Formula	Space group	System	experiment	Method	Remark	Maximum spin magnetic moment on a single atom [Bohr magnetons]
V2MnCo3Ga2	Pn-3m	-	-	PBE	-	0.730
K2NiF4-type potassium tetrafluoromanganate(II)	-	uniaxial [110] strain of +1.5%	unstrained K2MnF4 (K2NiF4 type, I4/mmm): ordered moment = 4.54 μB (single crystal, for Mn, 4.2 K, neutron scattering)	PBEsol+U	-	4.627
Eu2V2O5	Ima2	-	-	PBE+U	-	6.710
La3GdO6	P3m1	-	-	LDA	-	6.778
EuPtAl9	P6_3/mmc	-	-	PBE+U	-	6.740
Y4VGa12	Im-3m	-	-	PBE	-	0.000
CrMnV2O7	C2	-	-	HSE06	-	4.442
Sb2RuAlO6	C2/m	at 3 GPa	-	LDA	doubtful	0.001
RbCr3TaO9	Pmn2_1	-	-	r2SCAN	-	2.350
Lu2CoC4	Ibam	-	-	PBE	-	0.380
MnVS3	C2	lattice parameters set to MnPS3 values	-	LDA	-	2.818
VCrBr6	-	atomically thin sheet, lattice parameters set to VCrCl6 values	-	HSE06	-	3.064
Ca7MnRh2O12	R32	-	-	PBE+U	-	4.410
Ni4SiGeO8	F-43m	biaxially strained by -3% in the (001) plane	-	LDA	-	1.527
BaSrMn2O6	P-6m2	uniaxial [1-100] strain of +2.4%	-	LDA+U	not the ground state	3.002
hexagonal gadolinia	P-3m1	-	-	LDA	-	6.884